First-principles data

r2SCAN+rVV10 gives a Cl atom (bonded to W, and to 2 Mo of the surface) of intact adsorbed WCl5 on 0.5 ML O(3-fold hollow)/Mo(110)-(2×1) (adsorbed at a surface density of 0.89 × 10¹⁴ per cm²) (remark: partly dissociated, with a bond stretched by over 18%; at best metastable, as a reacted form is lower) a Cl–W bond length of 2.72 angstrom, a shortest Cl–Mo_surf bond distance of 2.51 angstrom, a maximum Cl–Mo bond distance to the substrate of 2.80 angstrom and a vertical offset Δz from the highest non-H atom of the pre-adsorption surface of 1.2 angstrom.
r2SCAN+rVV10 predicts that a Cl atom (bonded to W; accepting an H bond from O; one of 5 alike) of intact adsorbed WCl6 on amorphous HfO₂ with a surface OH density of 6.7 nm⁻² (adsorbed at a surface density of 0.84 × 10¹⁴ per cm²) (remark: one small patch, and a learned potential made the glass; at best metastable, as a reacted form is lower; a bond of the surface opens) has a Cl–W bond length of 2.53 angstrom, an accepted H-bond length (H···acceptor, O donor) of 1.97 angstrom and a vertical offset Δz from the highest non-H atom of the pre-adsorption surface of 1.1 angstrom.